Calculated properties

With HSE06 on r2SCAN geometries, we obtain for a Zn atom (bonded to 4 O; to 5 O without the defect; 3.91 Å from the defect) at an O vacancy (charge 0; the missing O was bonded to 2 In and 1 Ga; nearest metals Ga at 1.6 Å, In at 1.7 Å, In at 2.5 Å, In at 3.5 Å and In at 3.5 Å) in non-crystalline InGaZnO4 formed by cooling at 270 kelvin per picosecond (remark: such values missed their lab check; a learned potential made the glass) a ⁶⁷Zn C_Q of 27.9 MHz.